{"compound": "ScInN2", "space_group": "Pmma", "system": "As substituting for N (next to 5 In and 1 Sc), 1 in 16", "method": "HSE06", "substitution energy [eV]": 3.15}